Simulation summary

In<sub>6</sub>O<sub>12</sub>W (R-3, no. 148) (compare: mixture) was studied in DFT (PBEsol), where its electronic band gap from the PBE functional revised for solids (PBEsol) equals 2.03 eV.